We ran r²SCAN on AgZnAl in P3m1 and found that its V_zz(Al) is -0.77 ×10²¹ V/m², its asymmetry parameter η of the Al EFG tensor is 0.00, its magnitude of e²qQ/h at the Al site is 2.74 MHz and its maximum aluminum nuclear quadrupole resonance (NQR) frequency is 0.822 MHz.